With DFT (r2SCAN), we obtain for the point defect H_P in ordered In0.5Al0.5P (space group P-4m2) a nearest-neighbor H-Al distance (charge state +2) of 1.69 Å, an off-centre displacement of the H atom at charge +2 of 0.77 Å, a nearest-neighbor H-Al distance (charge state 0) of 1.89 Å, an off-centre displacement of the H atom at charge 0 of 1.29 Å, a nearest-neighbor H-Al distance (charge state -1) of 1.80 Å and an off-centre displacement of the H atom at charge -1 of 1.22 Å.